Simulation summary

PBE gives the (100) face of Al₂NiPt (space group Pmn2₁) (6.2 Å film) a surface energy γ of 1.59 J m⁻². PBEsol predicts that a sheet of TiPt2TeSSe4 has a mixing energy relative to isostructural TiPt₂S₂Se₄ and TiPt₂Te₂Se₄ sheets of 42.89 meV/atom. PBEsol predicts that Cd substituting for Ga in wurtzite GaP (space group P63mc) (under -0.75% of biaxial strain in the (0001) plane, 1 in 18) has an a-axis length of 3.804 angstrom, a unit-cell edge length c of 6.390 angstrom, a ⟨dNN⟩ (dopant site, 4-fold coordination) of 2.472 angstrom and a relative change in volume per atom of 0.830 %. LDA predicts that the (110) face of sodium lanthanum disulfide (space group I4₁/amd) (8.1 Å film) (remark: doubtful: it includes the strain energy of another functional's geometry) has a surface energy γ of 0.89 J m⁻². LDA predicts that the (001) face of NiO₂Sr (space group Cmcm) (7.4 Å film) has an electron affinity χ of 3.08 eV. SevenNet-0 (machine-learned potential) predicts that Mg substituting for In in ScInN2 (space group R-3m) (under -2% of biaxial strain in the (0001) plane ({111} on the underlying cubic axes), 1 in 7) has an energy of substitution of -2.72 eV. PBEsol predicts that the (010) face of Al₃NiRu₂ (space group Cmmm) (18.5 Å film) has a vacuum work function of 4.85 eV. PBE predicts that a slab cut parallel to the (11-20) plane of NbSiTa (about 8 Å thick) has a DOS within ~0.2 eV of EF of 0.824 states/eV per atom.